{"formula": "the gas-phase protolysis NbH3Cp2 + CH3OH → NbH2(CH3O)Cp2 + H2", "xc": "transition-state theory with Eckart tunneling on ωB97M-V//ωB97X-D3(BJ)", "remark": "this method missed its lab check on rates", "log₁₀ of the second-order rate constant (cm³ molecule⁻¹ s⁻¹) in the infinite-pressure limit at 100 °C": -35.7, "log₁₀ of the second-order rate constant (cm³ molecule⁻¹ s⁻¹) in the infinite-pressure limit at 200 °C": -31.2, "log₁₀ of the second-order rate constant (cm³ molecule⁻¹ s⁻¹) in the infinite-pressure limit at 300 °C": -28.2, "log₁₀ of the second-order rate constant (cm³ molecule⁻¹ s⁻¹) in the infinite-pressure limit at 400 °C": -26.0}
{"formula": "homogeneous gas-phase protolytic reaction between GeCl4 and (CH3)2NNH2 producing GeCl3NHN(CH3)2 and HCl", "xc": "transition-state theory with Eckart tunneling on PBE0-D3(BJ)//ωB97X-D3(BJ)", "remark": "the same calculation in ωB97M-V missed its lab check on rates", "log₁₀ of the second-order rate constant (cm³ molecule⁻¹ s⁻¹) in the infinite-pressure limit at 100 °C": -22.3, "log₁₀ of the second-order rate constant (cm³ molecule⁻¹ s⁻¹) in the infinite-pressure limit at 200 °C": -20.8, "log₁₀ of the second-order rate constant (cm³ molecule⁻¹ s⁻¹) in the infinite-pressure limit at 300 °C": -19.8, "log₁₀ of the second-order rate constant (cm³ molecule⁻¹ s⁻¹) in the infinite-pressure limit at 400 °C": -19.1}